DFT results

Q: What does r²SCAN give for SrPbW2S8 [I-4]?
A: The enthalpy of formation is -0.84 eV per atom.

Q: What does PBEsol give for Sc2SbS [R-3m]?
A: The enthalpy of formation is -1.46 eV per atom.

Task: estimate the SCAN+rVV10 result for Al5N2PAs2 [Imm2] (remark: doubtful: it includes the strain energy of another functional's geometry).
Answer: enthalpy of formation -0.78 eV per atom

Task: estimate the PBEsol result for chalcopyrite BeGeN2.
Answer: enthalpy of formation -0.77 eV per atom

Q: What does GAM give for InSn3 [I-42d]?
A: The enthalpy of formation is 0.20 eV per atom.

Q: What does PBEsol give for Mn2AlPt [P4/mmm] (remark: not the ground state)?
A: The enthalpy of formation is -0.36 eV per atom.

Task: estimate the PET-OMat-S (machine-learned potential) result for CdSn2S3 [Cmcm] (remark: doubtful: it includes the strain energy of another functional's geometry).
Answer: enthalpy of formation -0.43 eV per atom

Task: estimate the LDA result for Mg2Zn5Se2Te5 [R3m] (remark: doubtful: it includes the strain energy of another functional's geometry).
Answer: enthalpy of formation -0.50 eV per atom